Ru(0001), with a quarter layer of O in hcp hollows (2×2), surface Ru atom (bonded to H and 9 Ru; 1.2 Å below the adsorbate-free surface's top heavy atom) beside intact adsorbed SiH2(NHtBu)2, coverage 0.57 per nm² by r²SCAN+rVV10 (remark: at best metastable, as a reacted form is lower) → d_Ru-H 1.75 angstrom, shortest Ru–Ru bond length 2.58 angstrom, longest Ru–Ru bond length 2.73 angstrom